Compound & Case & Functional & Remark & Lower limit of log10 of the uptake rate on TiSi2(001) over that on SiO2 (150 °C) & Upper limit of log10 of the uptake rate on TiSi2(001) over that on SiO2 (150 °C) \\
\hline
TiSi₂(001) (C54, bare) vs. SiO₂ (amorphous, 4.1 OH/nm²) & initial uptake of dichlorobis(cyclopentadienyl)hafnium with no inhibitor, P_prec = 10 Pa & transition-state theory on optB88-vdW//r2SCAN+rVV10 (no better than guessing on published processes) & r2SCAN+rVV10 missed its lab check on sticking probabilities; first steps on ideal surfaces, not a film's selectivity; one patch of a glass that a learned potential made; the limits are for a further step that takes 1 s or no time; the reference surface relaxed to a lower form; the slab has a lower form; this approach missed its lab check on selectivity; uptake on SiO2 may be too low; uptake on TiSi2(001) may be too high & 0.0 & 1.1 \\